H-terminated Si(100)-(2×1) (one H per dimer atom), surface Si atom (bonded to H and 3 Si, and to Ru of the adsorbate; 0.2 Å below the adsorbate-free surface's top heavy atom) beside the adsorbed product of the step Si-H* + Ru(EtCp)(dmpd) → Si-Ru(EtCp)* + Hdmpd (dmpd = 2,4-dimethylpentadienyl), coverage 0.85 per nm²
functional: r2SCAN+rVV10
remark: the product may have lower forms
Si-H bond distance: 1.71 Å
shortest Si–Si bond length: 2.33 Å
longest Si–Si bond length: 2.34 Å
interatomic distance of the Si-Ru bond (substrate to adsorbate): 2.50 Å